Simulation summary

* zinc-blende SiGe (space group F-43m), C on Si's site next to a vacancy of Si, an ordered alloy, charge -1, spin 1/2, about Cs symmetry, nucleus: Ge with 1 C at 2.09 Å and 2 Si at 2.50 to 2.51 Å, 3.53 Å from the atom with the most spin: HSE06 (remark: the ground state is unsure; may be spin-contaminated; rough, as it's sensitive to the k-mesh; the isotropic part lacks core polarization) isotropic ⁷³Ge hyperfine constant 151 MHz, b(⁷³Ge) (hyperfine tensor with A∥ = a + 2b) 11.4 MHz
* diamond-cubic germanium (space group Fd-3m), lattice vacancy, at the measured lattice, charge -3, spin 1/2, about C1 symmetry, nucleus: Ge with 4 Ge at 2.45 to 2.49 Å, 4.31 Å from the atom with the most spin: PBEsol on HSE06 geometries (remark: probably depends on the cell's size; sensitive to the k-mesh; the isotropic part lacks core polarization) isotropic ⁷³Ge hyperfine constant -6.81 MHz, b(⁷³Ge) (hyperfine tensor with A∥ = a + 2b) -1.79 MHz